{"formula": "amorphous In-Ga-O with In:Ga = 2:1", "case": "O atom (bonded to 3 In and 1 Ga; 3.42 Å from the defect) at an O vacancy (charge 0; the missing O was bonded to 1 In and 2 Ga; nearest metals Ga at 2.0 Å, In at 2.1 Å, Ga at 2.3 Å, In at 2.4 Å and In at 3.2 Å)", "xc": "r²SCAN", "remark": "such values missed their lab check; a learned potential made the glass", "C_Q(¹⁷O) [MHz]": 1.61, "EFG tensor asymmetry": 0.81}